{"formula": "ZrSeS2", "sg": "P21/m", "xc": "hybrid DFT (HSE06)", "calculated E_gap [eV]": 1.28}